Simulation summary

Formula; Space group; System; Method; Remark; Result; lab value
Hg2Ga3; I-43d; -; DFT (r2SCAN); -; "hyperbolic bandwidth 0.00 eV; CIELAB chroma 1; lightness L* 93; colour coordinate a* 1; colour coordinate b* 1; minimum ħω_p over polarizations 4.26 eV"; -
GdScN2; R-3m, rhombohedral; -; r²SCAN, with independent particles; -; "extinction coefficient κ of the film at a wavelength of 193 nm 1.54; thin-film refractive index (n) at λ = 193 nm 2.50"; -
CoNi6Cu; P4/mmm, tetragonal; -; DFT (r2SCAN); -; formation enthalpy 0.0 eV atom⁻¹; -
OsSi7 (41-50); R-3, rhombohedral; -; DFT (r2SCAN); -; E_surf 1.3 J m⁻²; -
BaMn2O3; Immm, orthorhombic; -; r²SCAN+U; -; "shear modulus μ 51 GPa; modulus of elasticity in tension 133 GPa"; -
Be2GeO4; Pmn21, orthorhombic; -; DFT (r2SCAN); -; volume 9 Å^3/atom; -
PbPt2GaAl3O11; P63mc, hexagonal; -; DFT (r2SCAN); -; formation enthalpy -2.0 eV atom⁻¹; -
Sc2InS4; Fd-3m; (310) surface; DFT (r2SCAN); -; E_surf 0.5 J m⁻²; -
Ti6GaSbH2; I4/mmm; -; DFT (r2SCAN); -; formation enthalpy -0.5 eV atom⁻¹; -
Li5SrMgBi2Sb; R3m; -; r²SCAN+rVV10; -; "BTE-calculated LTC along the a axis at 300 K using r2SCAN 2.03 W m⁻¹ K⁻¹; phonon thermal conductivity along b at 300 K from r²SCAN Boltzmann transport calculations 2.03 W m⁻¹ K⁻¹; lattice thermal conductivity along [001] at 300 K obtained by solving the BTE with r2SCAN force constants 1.30 W m⁻¹ K⁻¹; phonon mean free path at 50% cumulative lattice thermal conductivity at 300 K (BTE, r2SCAN) 30.6 nm; isotropic average of the lattice thermal conductivity tensor at 300 K without isotopic disorder (phonon Boltzmann equation, r2SCAN meta-GGA) 1.79 W m⁻¹ K⁻¹; four-phonon contribution to the total scattering rate of heat-carrying phonons at 300 K (BTE, r2SCAN) 20.7 %"; -
chalcopyrite lithium aluminum ditelluride; -; -; HSE06+D3; -; volume 28 Å^3/atom; -
copper(II) niobate; I222, orthorhombic; -; r²SCAN+U; -; calculated band gap E_g 1.9 eV; CuNb2O6 (phase not stated): band gap = 1.9 eV (powder, p-type, solution combustion synthesis, calcined at 600 C)
GaAl(BO3)2; R-3, rhombohedral; -; hybrid DFT (HSE06); -; calculated minimum vertical gap between the valence and conduction bands 7.06 eV; -
Ba3TeO6; P21/c; -; DFT (r2SCAN); -; "volumetric mass density 6.17 g/cm³; atomisation energy per atom 5.02 eV atom⁻¹"; -
YBiZrO4Se (10-14); R3m, rhombohedral; -; r²SCAN+rVV10; -; E_surf 0.8 J m⁻²; -
LaBiTh2O4; P4/mmm; -; hybrid DFT (HSE06); -; formation enthalpy -3.2 eV atom⁻¹; -
TiAuIn; F-43m, cubic; -; hybrid DFT (HSE06); -; calculated band gap E_g 0.7 eV; -
HfMoC2; R-3m; -; a learned potential, on a structure that the potential relaxed and DFT didn't; -; "MLIP-relaxed volume (no DFT relaxation) 11.18 Å^3/atom; MLIP formation energy (MLIP-relaxed structure, no DFT relaxation) -0.548 eV atom⁻¹; energy relative to competing phases from a machine-learning potential, on a geometry optimized with the potential but not with DFT 94 meV/atom"; -
Tc3H; R-3c, rhombohedral; -; DFT (r2SCAN); -; formation enthalpy 0.0 eV atom⁻¹; -
TaMo; Pm-3m; spin-orbit: if heavy; Ziman's formula (on r²SCAN's electron-phonon coupling, with PBEsol's spin-orbit correction); -; phonon-limited TCR at 300 K (r2SCAN, including any SOC correction) 0.370 % per K; -
RbBa3O2 (10-1); P21/m, monoclinic; -; DFT (r2SCAN); -; work function 2.3 eV; -
Hg2SiP2S; I-4m2; (110) surface; DFT (r2SCAN); -; E_surf 0.2 J m⁻²; -
Zn3CoS4; I-42m, tetragonal; -; DFT (r2SCAN); -; B_0 78 GPa; -
SmBi3O6; R3; -; DFT (r2SCAN); 4f moments left out; total magnetic moment per atom 0.0 Bohr magnetons per atom; -
Hg2GeSiP4 (121); I-4, tetragonal; -; DFT (r2SCAN); -; E_surf 0.7 J m⁻²; -
Ni8BeGe3; Pm, monoclinic; -; DFT (r2SCAN); -; blueshift of the highest-frequency Raman-active mode under 1% linear compression 18.6 cm-1; -
PtCu6Au; Fm-3m, cubic; -; DFT (r2SCAN); -; B_0 177 GPa; -
SrAc2O4; I-42d; -; DFT (r2SCAN); -; total magnetic moment per atom 0.0 Bohr magnetons per atom; -
mercury(II) metavanadate; C2/m, monoclinic; -; DFT (r2SCAN); -; "volumetric mass density 5.53 g/cm³; energy relative to competing phases -14 meV/atom; atomisation energy per atom 5.04 eV atom⁻¹"; -
InAl7N8; Cm, monoclinic; -; hybrid DFT (HSE06); -; formation enthalpy -1.3 eV atom⁻¹; -
SbAs3O6; R3c, rhombohedral; -; DFT (r2SCAN); -; volume 16 Å^3/atom; -
In2VTe4; P-3m1; -; r²SCAN+rVV10; -; "volumetric mass density 5.69 g/cm³; energy relative to competing phases -5 meV/atom; atomisation energy per atom 3.38 eV atom⁻¹"; -